First-principles data

Within DFT (PBEsol), RbCsSCl₆ (F4̄3m) is found to have a lattice constant a of 10.01 Å. Within DFT (PBEsol), WMo (Cmmm) (remark: doubtful: it includes the strain energy of another functional's geometry) is found to have an energy of formation of 0.0 eV per atom.